Calculations on an O vacancy with added 2 H near the interface of SiO2 on the polar faces of 4H-SiC (d = 2.6 Å into a-SiO2 from interface 1, 4H-SiC(0001) Si face / a-SiO2) with hybrid DFT (HSE06) (remark: one site in one model; a metastable level; includes a wider rearrangement of the stack; its rebonding leaves an atom further out short of a bond; this method missed its lab check) yield a Fermi level above the 4H-SiC VBM at which charge states +2 and +1 have equal formation energy of 1.16 eV and a Fermi level above the 4H-SiC VBM at which charge states +1 and 0 have equal formation energy of 0.83 eV.